We ran PBE on CdZn3S4 [Cm] (at 12 GPa) and found that its lowest zone-center optical phonon frequency (negative if imaginary) is 24.28 cm^-1, its mean clamped-ion dielectric constant is 5.931 and its polarization-averaged long-wavelength refractive index is 2.436.

We ran LDA on SnPbSSe [R3m, No. 160] and found that its lowest zone-center optical phonon frequency (negative if imaginary) is 23.06 cm^-1.

When In₃GaSe₂S₂ [R3m, No. 160] is calculated with MACE-MPA-0+D3(BJ) (machine-learned potential), the lowest zone-center optical phonon frequency (negative if imaginary) is 23.82 cm^-1.

When CdI2-type tin diselenide (-2.25% [1-100] uniaxial strain, lateral dimensions fixed) is calculated with PBE+D3(BJ), the lowest zone-center optical phonon frequency (negative if imaginary) is 123.9 cm^-1.

When Si₂CGe [I-42d, No. 122] (ε_biax = -0.75% in the (100) plane) is calculated with PET-OMat-S (machine-learned potential), the lowest zone-center optical phonon frequency (negative if imaginary) is 146.9 cm^-1.

We ran rev-vdW-DF2 on graphite (carbon) [P6₃/mmc, No. 194] (ε_biax = +1% in the (0001) plane) and found that its lowest zone-center optical phonon frequency (negative if imaginary) is 45.31 cm^-1.

When HfTi3Si8 [C222] is calculated with SevenNet-l3i5 (machine-learned potential), the lowest zone-center optical phonon frequency (negative if imaginary) is 121.9 cm^-1.

When CsRbI2 [P-3m1] is calculated with MACE-MPA-0 (machine-learned potential), the lowest zone-center optical phonon frequency (negative if imaginary) is 40.10 cm^-1.